| crystal | space group | system | theory | remark | result | observed |
|---|---|---|---|---|---|---|
| ordered Hf₀.₅Zr₀.₅C | #166 | neutral C vacancy (V_C), 28-atom supercell | DFT (PBE) | - | mean outward NN displacement Δr around the defect 0.087 Å; largest host-atom relaxation distance 0.089 Å | - |
| MoRuSi2 | Pmm2 | - | PET-OMat-S (machine-learned potential) | - | volume per atom 14 Å3/atom | - |
| Mg2Ge3O8 | C2/m | (100) surface, 4.9 Å film | MACE-MPA-0+D3(BJ) (machine-learned potential) | - | surface energy 1.3 J/m² | - |
| PbCdTe₂ | #166 | neutral Pb-on-Te antisite (Pb_Te), 28-atom host supercell, chemical potentials taken from the elemental phases | PET-OMat-S (machine-learned potential) | - | defect formation energy 1.6 eV | - |
| Ge₂Sc₂SeTe₄ | #8 | - | DFT (PBEsol) | - | mean separation ⟨d⟩ between scandium and its 6 closest neighbors 2.873 Å | - |
| ordered Si₀.₅Ge₀.₅ | #2 | substitutional Co on the Si site (Co_Si) (next to 1 Ge and 3 Si), 1 of 16 replaced | r2SCAN meta-GGA | doubtful | total magnetic moment per cell 1 Bohr magnetons | - |
| zinc-blende GaP | F-43m | - | r2SCAN meta-GGA | - | formation energy per atom -0.5 eV per atom | formation enthalpy -24.8 kcal/mol (sphalerite, 298 K, from cell with red phosphorus, emf) |
| (001) MnP-type MoAs surface | #62 | slab thickness = 12.8 Å | DFT (PBEsol) | - | D(E) averaged from about 0.2 eV below to about 0.2 eV above E_F 0.752 states/eV per atom | - |
| HfTa₂Nb₃N₆ | #6 | substitutional Zr on the Nb site (Zr_Nb) (site 1 of 3), 1 of 6 replaced | optB88-vdW | - | D(E) averaged from about 0.4 eV below to about 0.4 eV above E_F 0.298 states/eV per atom | - |
| Bi₄O₄Cl₃Br | #38 | isolated sheet, 1L | optB88-vdW | - | VBM depth below vacuum 7.9 eV | - |
| BiSbSe₃ | #12 | isolated sheet, 2-layer | DFT-LDA | - | CBM depth below vacuum 5.2 eV | - |
| (112̄0) ordered Sn₀.₅Ge₀.₂₅Si₀.₂₅ surface | #160 | H-capped slab of thickness 4.3 Å | r2SCAN meta-GGA | doubtful: it includes the strain energy of another functional's geometry | E_surf with the bulk solid and H₂ molecules as reference states 0.353 J/m² | - |
| (110) Heusler VMn₂Al surface | - | slab thickness = 8.1 Å | DFT-LDA | doubtful | magnetization M 0.6 μ_B/atom | - |
| (112̄0) CuPt-ordered Ga₀.₅Al₀.₅As surface | - | slab thickness = 12.0 Å | HSE06@PBE | - | calculated VBM–CBM gap 1.6 eV | - |
| GeC₅ | #156 | - | r2SCAN meta-GGA | - | volume per atom 8 Å3/atom | - |
| HfWN | #157 | neutral N vacancy (V_N) (site 1 of 2), 27-atom host supercell, chemical potentials taken from the elemental phases | DFT-LDA | - | defect formation energy 3.9 eV | - |
| (100) SiGe₅ surface | #119 | H-capped slab of thickness 6.0 Å | DFT-LDA | - | E_surf with the bulk solid and H₂ molecules as reference states 0.136 J/m² | - |
| InGa2Al2P5 | Cm | - | HSE06@PBE | - | calculated VBM–CBM gap 2.2 eV | - |
| Lu₄SO₅ | #5 | - | r2SCAN meta-GGA | - | formation energy per atom -3.5 eV per atom | - |
| Pb2TeS | R-3m | (11-20) surface, 10.9 Å film | DFT-LDA | - | CBM depth below vacuum 4.6 eV | - |
| (112̄0) SnGeSTe surface | #160 | slab thickness = 6.2 Å | DFT-LDA | - | calculated VBM–CBM gap 0.3 eV | - |
| CuBi2 | I4/mcm | (101) surface, 11.0 Å film | DFT (PBEsol) | - | surface energy 0.4 J/m² | - |
| CuGaSe2 | P-4m2 | Si substituting for Ga, 1 in 8 | DFT (PBEsol) | - | substitution energy 1.5 eV | - |
| Ge₂PBr | - | neutral Ge vacancy (V_Ge) (5-fold site) in a sheet, +2% in-plane biaxial strain, 32-atom supercell | PW91 | doubtful | CBM depth below vacuum 5.3 eV | - |